SrNiPdSi (space group R3m, rhombohedral) by SCAN => N(E) within ~0.2 eV of E_F 0.519 states/eV per atom, average v_F 6.162 10⁵ m/s